Computed values

A surface Cu atom (bonded to 2 Cl and 8 Cu; 1.7 Å below the surface's top heavy atom; one of 16 alike) of Cu(100), with half a layer of Cl in fourfold hollows (c(2×2)) was studied in r2SCAN ΔSCF on r2SCAN+rVV10 geometries, where its Cu 2p3/2 binding energy (referenced to the Fermi level, calibrated to one measured line) equals 932.45 eV, its Cu 2p3/2 chemical shift referenced to the substrate's own Cu 2p3/2 line equals -0.35 eV, its ΔBE_initial(Cu 2p3/2) vs. substrate peak equals -0.67 eV and its relaxation contribution to the Cu 2p3/2 chemical shift with respect to the substrate peak equals 0.32 eV.